Calculations on SmPdHg (P-62m) with r²SCAN (remark: metallic, and in good metals electrons carry most of the heat) yield a Pugh ratio (K/G) of 3.46, a longitudinal sound velocity vL of 3.36 km/s, a transverse wave speed cT of 1.53 km/s, a mean acoustic wave velocity of 1.73 km/s, a characteristic Debye temperature Θ of 183 K and a glass limit of κ_lat of 0.45 W/(m K).